First-principles data

Magnesium-site manganese (Mn_Mg) (site 1 of 3) in AlCa6Mg5 [#12] (1 in 10) was studied in HISS, where its DOS near E_F (about ±0.4 eV) equals 0.542 states/eV per atom, its spin polarization near E_F equals -0.63 %, its total spin moment m_s of the cell equals 4.61 μB and its maximum local spin moment equals 4.968 μB. Within HSE06 hybrid DFT, the (010) surface of Sr2ZnGa2 [C2/m] (9.4 Å film) is found to have a theoretical energy band gap of 0.00 eV. P substituting for Sn (next to 2 Ge and 2 Sn) in SnGe3 [P-1] (1 in 8) was studied in DFT (PBEsol), where its a equals 4.155 Å, its b-axis lattice constant equals 7.185 Å, its unit cell dimension c equals 14.38 Å, its average of the 4 shortest interatomic distances from the doping site equals 2.521 Å and its relative variation of the volume per atom equals -1.326 %. Within PBE0, sodium hexafluorotitanate [#162] is found to have an onset of the high-absorption region (α ≥ 10/μm) of 8.065 eV, a R(589 nm) of 3.296 %, an index of refraction at 589 nm of 1.444, an optical extinction coefficient at a wavelength of 589 nm of 0.000, an index of refraction at 193 nm of 1.601 and an optical extinction coefficient at a wavelength of 193 nm of 0.000. As measured, Na2TiF6 (P321) has a refractive index of 1.412 (at 589 nm, least principal value).